Computed values

At the r2SCAN meta-GGA level, SrAg5Sn7 (Imm2, No. 44) shows an average volume per atom of 24.0 A^3/atom. According to r2SCAN+rVV10, rhodium tribromide (P-31c, No. 163) has a computed E_g^dir of 1.56 eV.